Computed values

compound  symmetry  system  functional  remark  thermoelectric power (TEP) at 900 K with doping of 1e+18 per cubic centimetre [μV/K]  thermoelectric power (TEP) at 900 K with doping of 1e+19 per cubic centimetre [μV/K]  thermoelectric power (TEP) at 900 K with doping of 1e+20 per cubic centimetre [μV/K]  thermoelectric power (TEP) at 900 K with doping of 1e+21 per cubic centimetre [μV/K]
ZnC₈O₄F₄·4H₂O  P1̄, no. 2  hole-type charge carriers  HSE06 with spin–orbit coupling  The holes are so heavy that they may hop rather than move in bands, which the calculation assumes  773  575  376  168
AlBiBaS₄  P2₁/m, no. 11  electron carriers  HSE06 with spin–orbit coupling  -  -770  -572  -373  -174